{"compound": "monoclinic SnGe2Si3N8", "space_group": "C2, #5", "system": "+2% biaxial strain in the (001) plane", "method": "PBEsol", "E_strained − E_unstrained [meV per atom]": 10.96, "⟨σ_∥⟩ (tension positive) [GPa]": 7.970}
{"compound": "GaTe", "system": "freestanding sheet, +4% uniaxial strain in its plane, at right angles to a shortest lattice vector", "method": "PBEsol", "ionisation energy [eV]": 5.21}
{"compound": "hexagonal AlHf2Be2Sb", "space_group": "P-6m2, #187", "system": "+1.6% biaxial strain in the (0001) plane", "method": "LDA", "lattice parameter a [angstrom]": 3.979, "c lattice constant [angstrom]": 6.958, "density ρ [g/cm³]": 9.117, "mean nearest-neighbor separation [angstrom]": 2.479, "shortest Hf–neighbor distance in the first coordination shell [angstrom]": 2.843, "maximum first-shell bond length around hafnium [angstrom]": 2.921}
{"compound": "orthorhombic Ni4Pd2PtFe", "space_group": "Pmm2, #25", "system": "-0.5% biaxial strain in the (010) plane", "method": "EAM (force field)", "E_strained − E_unstrained [meV per atom]": 0.322, "⟨σ_∥⟩ (tension positive) [GPa]": -0.849}
{"compound": "ilmenite-type SnMgO3", "method": "PBE0@PBE", "calculated E_g^dir [eV]": 5.293}
{"compound": "tetragonal GaLiCs2I6", "space_group": "P4/mmm, #123", "method": "PET-MAD-S 1.6 (machine-learned potential)", "remark": "without LO-TO splitting", "highest-frequency Γ mode without LO–TO splitting [1/cm]": 209}
{"compound": "tetragonal Nb2HfPb3O9", "space_group": "P4/mmm, #123", "method": "PBE", "calculated energy gap [eV]": 0.00}
{"compound": "Hg2Zn2S3Se", "space_group": "P3m1", "system": "+2.4% biaxial strain in the (11-20) plane", "method": "Stillinger-Weber (force field)", "atomic volume [Å³/atom]": 23.6}
{"compound": "orthorhombic PbBaAsI", "space_group": "Pmm2, #25", "method": "PBEsol", "atomic volume [Å³/atom]": 47.9}
{"compound": "tetragonal SnHf2Sr3O9", "space_group": "P4/mmm, #123", "method": "MACE-MPA-0 (machine-learned potential)", "atomic volume [Å³/atom]": 14.1}
{"compound": "rhombohedral Ti2SrBaO6", "space_group": "R3m, #160", "system": "-2.4% biaxial strain in the (0001) plane", "method": "PBE", "(0001) out-of-plane strain [%]": 0.982}
{"compound": "rhombohedral ordered Si0.75Ge0.25O2", "space_group": "R-3, #148", "method": "PBEsol", "calculated E_g^dir [eV]": 2.866}